DFT results

## Sr2FeVO6 [P4/mmm]
r2SCAN results
avg. spin mag. moment per Fe (own + induced): 4.82 Bohr magnetons

## KHgNbBr6 [P-31c]
r²SCAN+rVV10 results
Nb NQCC (absolute value): 11.7 MHz
highest nuclear quadrupole resonance frequency of niobium: 1.95 MHz
main component V_zz of the EFG tensor at Br: 18.2 ×10²¹ V/m²
Br quadrupolar asymmetry parameter η_Q: 0.16
Br NQCC (absolute value): 136 MHz
highest nuclear quadrupole resonance frequency of bromine: 68.4 MHz